Computed values

[r²SCAN+rVV10] ordered Hg0.5Cd0.5Te (331) surface [#216]: surface energy γ = 0.39 J/m²
[r²SCAN+rVV10] In2GeSe4 [#186]: calculated smallest direct gap = 0.83 eV
[r2SCAN] MgZn2As2 [#137]: κL along c at room temperature (r2SCAN-BTE) = 1.69 W m⁻¹ K⁻¹
[r²SCAN+rVV10] ZrAu3 [#59]: volume = 18.0 A^3/atom